Calculated properties

Formula	Case	Functional	Remark	Result
isolated slab with 12 metal-atom layers built from bulk ferroelectric Pca21 Hf0.5Zr0.5O2 in the (011) orientation	polar axis c, Hf and Zr in alternate planes, bare	r2SCAN+rVV10	this method missed its lab check; it may have no barrier to the lower form; only metastable	percent change in the distance between cation planes 1 and 2 with respect to the bulk (counting from the positively polarized surface) -1.7 %; percent change in the distance between cation planes 2 and 3 with respect to the bulk (counting from the positively polarized surface) -2.8 %; percent change in the distance between cation planes 3 and 4 with respect to the bulk (counting from the positively polarized surface) 1.0 %; percent change in the distance between cation planes 4 and 5 with respect to the bulk (counting from the positively polarized surface) 1.3 %; percent change in the distance between cation planes 5 and 6 with respect to the bulk (counting from the positively polarized surface) 0.9 %; percent change in the distance between cation planes 6 and 7 with respect to the bulk (counting from the positively polarized surface) 0.4 %
freestanding rutile-type SnO2 (P42/mnm) nanosheet with (110) faces and a thickness of 4 cation layers	2×1 cell, with 2 HF taken up on each face per 43 Å² cell	r2SCAN+rVV10	not checked against measurements	expansion (+) or contraction (−) of the 1–2 cation layer spacing relative to bulk (numbering starts at the outermost layer, both faces averaged) -0.2 %; expansion (+) or contraction (−) of the 2–3 cation layer spacing relative to bulk (numbering starts at the outermost layer, both faces averaged) 0.0 %
(0001) slab in vacuum with 6 cation layers cleaved from bulk wurtzite GaN (space group P6_3mc)	2×2 cell, with 4 × (OH⁻ added on the positive face and H⁺ added on the negative face) per 35 Å² cell	r2SCAN+rVV10	not checked against measurements; the relaxation didn't fully converge	percent change in the distance between cation planes 1 and 2 with respect to the bulk (counting from the positively polarized surface) 16.6 %; percent change in the distance between cation planes 2 and 3 with respect to the bulk (counting from the positively polarized surface) 0.0 %; percent change in the distance between cation planes 3 and 4 with respect to the bulk (counting from the positively polarized surface) 0.6 %; percent change in the distance between cation planes 4 and 5 with respect to the bulk (counting from the positively polarized surface) 0.6 %; percent change in the distance between cation planes 5 and 6 with respect to the bulk (counting from the positively polarized surface) 0.8 %
a free-standing (010) film of 6 cation layers cut from brookite (Pbca) TiO2	indexed on a 9.2 × 5.4 × 5.1 Å cell, with 2 HF taken up on each face per 47 Å² cell	r2SCAN+rVV10	not checked against measurements; sensitive to the arrangement of H	deviation of the cation interplanar spacing d_1,2 from its bulk value (planes indexed from the higher-vacuum-level surface) 0.1 %; deviation of the cation interplanar spacing d_2,3 from its bulk value (planes indexed from the higher-vacuum-level surface) 0.3 %; deviation of the cation interplanar spacing d_3,4 from its bulk value (planes indexed from the higher-vacuum-level surface) -0.1 %; deviation of the cation interplanar spacing d_4,5 from its bulk value (planes indexed from the higher-vacuum-level surface) 0.3 %; deviation of the cation interplanar spacing d_5,6 from its bulk value (planes indexed from the higher-vacuum-level surface) 0.1 %
free-standing (100) AlN slab (bct, P42/mnm) comprising 6 cation layers	indexed on a 5.3 × 5.3 × 3.1 Å cell, 2×1 cell, with 2 H2O taken up on each face per 33 Å² cell	r2SCAN+rVV10	not checked against measurements	expansion (+) or contraction (−) of the 1–2 cation layer spacing relative to bulk (numbering starts at the outermost layer, both faces averaged) 1.2 %; expansion (+) or contraction (−) of the 2–3 cation layer spacing relative to bulk (numbering starts at the outermost layer, both faces averaged) 0.1 %; expansion (+) or contraction (−) of the 3–4 cation layer spacing relative to bulk (numbering starts at the outermost layer, both faces averaged) 0.1 %